Computed values

Crystal; Space group; Theory; Energy of mixing from LiCdInSe3 and LiCdInTe3 in the Cm structure [meV/atom]
LiCdInTeSe2; P1, triclinic; r2SCAN+D4; 1.043